Simulation summary

With PBE, we obtain for LiMgMn2Te4 (No. 121) a ρ of 4.32 g/cc, an energy of cohesion of 2.99 eV/atom and a total density of states (TDOS) at E_F of 0.36 per eV per atom.